Simulation summary

SevenNet-0 (machine-learned potential) predicts that TiIr5 (Cmmm) has an E_form of -0.48 eV atom⁻¹.
vdW-DF3-opt1 gives HfTaS2Se2 (Cm) (remark: doubtful: it includes the strain energy of another functional's geometry) an E_form of -1.25 eV atom⁻¹.
DFT-r2SCAN gives TiTe (P-6m2) an E_form of -0.72 eV atom⁻¹.
DFT-r2SCAN gives L12 MnNi₃ (Pm3̄m, cubic) an E_form of -0.21 eV atom⁻¹.
r2SCAN+rVV10 predicts that YGaSiGe (P4/mmm, tetragonal) (1/1 SL) (remark: doubtful: it includes the strain energy of another functional's geometry) has an E_form of -0.39 eV atom⁻¹.
PET-MAD-S 1.6 (machine-learned potential) predicts that HfNbPt₂Ge₂ (Pmn2₁, orthorhombic) has an E_form of -0.78 eV atom⁻¹.
LAK gives Y₂AuMg (Fm3̄m, cubic) (remark: doubtful: it includes the strain energy of another functional's geometry) an E_form of -0.43 eV atom⁻¹.
DFT (LDA) predicts that CdZn₅S₆ (R3, rhombohedral) (remark: doubtful: it includes the strain energy of another functional's geometry) has an E_form of -0.84 eV atom⁻¹.
DFT-PBEsol gives MnIrPt₂ (P4/mmm, tetragonal) (remark: not the ground state) an E_form of -0.20 eV atom⁻¹.
DFT-PBEsol predicts that B2 NiMn (Pm-3m) has an E_form of 0.05 eV atom⁻¹.
TM predicts that Ir₂Co₃Ni₃ (Pmm2, orthorhombic) (1/1 SL) (remark: doubtful: it includes the strain energy of another functional's geometry) has an E_form of 0.03 eV atom⁻¹.
DFT-PBEsol gives RbKBa2P2 (P-4m2) (2 + 2 superlattice) an E_form of -0.65 eV atom⁻¹.
DFT-r2SCAN predicts that ScAlTe₂ (P6̄m2, hexagonal) (2/2 SL) has an E_form of -0.76 eV atom⁻¹.
DFT-PBEsol predicts that Ca₂HfTiSb₄ (P2₁/m, monoclinic) (2/2 SL) has an E_form of -0.70 eV atom⁻¹.
vdW-DF-cx gives TiNbCo4 (F-43m) (1 + 1 superlattice) (remark: doubtful: it includes the strain energy of another functional's geometry) an E_form of -0.27 eV atom⁻¹.
r2SCAN+SOC gives Ba3PtPd4Au4 (C2/m) (1 + 1 superlattice) (remark: doubtful: it includes the strain energy of another functional's geometry) an E_form of -0.64 eV atom⁻¹.
RPA@r2SCAN gives ReAlSi (P4/nmm, tetragonal) an E_form of -0.49 eV atom⁻¹.
DFT-PBEsol gives ordered Ga₀.₅Al₀.₅O (R3̄m, rhombohedral) an E_form of -2.28 eV atom⁻¹.
DFT (LDA) gives LiPdCu₆ (P4/mmm, tetragonal) (1/1 SL) (remark: doubtful: it includes the strain energy of another functional's geometry) an E_form of -0.06 eV atom⁻¹.
DFT-PBEsol predicts that Zr2Ir3Ni3 (Pmmm) has an E_form of -0.59 eV atom⁻¹.
DFT-r2SCAN gives ordered Mg₀.₅Cd₀.₅At₂ (P222₁, orthorhombic) (4/4 SL) an E_form of -1.03 eV atom⁻¹.
BLYP gives 1T-LiTiS₂ (P3̄m1, trigonal) (remark: doubtful: it includes the strain energy of another functional's geometry) an E_form of -1.54 eV atom⁻¹.
DFT (LDA) predicts that Cd2SiGeN4 (I-4) (3 + 3 superlattice) (remark: doubtful: it includes the strain energy of another functional's geometry) has an E_form of -0.74 eV atom⁻¹.
rSCAN gives In4P2AsSb (I-4) an E_form of -0.33 eV atom⁻¹.